Calculated properties

Q: What does DFT (r2SCAN) give for PtMn2Nb (space group #123)?
A: The site-projected magnetic moment of Nb is -1.28 μ_B, the site-projected magnetic moment of Mn is 3.35 μ_B and the site-projected magnetic moment of Pt is 0.12 μ_B.

Q: What does r²SCAN+rVV10 give for Li2YNpCl8 (space group P2/m)?
A: The site-projected magnetic moment of Np is 3.65 μ_B.

Q: What does r²SCAN+rVV10 give for Cr4MnTe8 (space group #166)?
A: The site-projected magnetic moment of Mn is 4.22 μ_B.

Q: What does r²SCAN+U give for PuFr3F7 (space group #8)?
A: The site-projected magnetic moment of Pu is 3.52 μ_B.

Task: estimate the DFT (r2SCAN) result for CrPd14As (space group Amm2).
Answer: site-projected magnetic moment of Cr 3.27 μ_B and site-projected magnetic moment of As -0.04 μ_B

Task: estimate the r²SCAN+rVV10 result for C9H13ClCuN2O3 (space group #4).
Answer: site-projected magnetic moment of Cu 0.64 μ_B and site-projected magnetic moment of Cl 0.05 μ_B

Task: estimate the r²SCAN+U result for CrSrRbF6 (space group #74).
Answer: site-projected magnetic moment of Cr 2.39 μ_B

Q: What does DFT (r2SCAN) give for IrFeSc (space group #74)?
A: The site-projected magnetic moment of Sc is -0.29 μ_B, the site-projected magnetic moment of Fe is 2.80 μ_B and the site-projected magnetic moment of Ir is 0.34 μ_B.